compound & case & functional & remark & trap energy above the monoclinic HfO$_{2}$ valence band, +2/0 transition [eV] & trap energy above the monoclinic HfO$_{2}$ valence band, 0/-1 transition [eV] & trap energy above the monoclinic HfO$_{2}$ valence band, -1/-2 transition [eV] \\
\hline
O vacancy near the monoclinic-HfO$_{2}$(001)/amorphous-SiO$_{2}$ interface & 2.5 Å from interface 1, on the monoclinic HfO$_{2}$ side & TASK & one site in one model; the same calculation in HSE06 missed its lab check & 3.35 & 4.77 & 5.16 \\